DFT results

crystal	symmetry	case	functional	E_strain [meV/atom]	average in-plane stress (tensile positive) [GPa]
wurtzite ZnO	-	under biaxial strain of +1.6% in the (11-20) plane	DFT (PBEsol)	2.911	3.061
Ge2Si	P3m1	-1.5% biaxial strain in the (0001) plane	DFT (LDA)	6.171	-3.107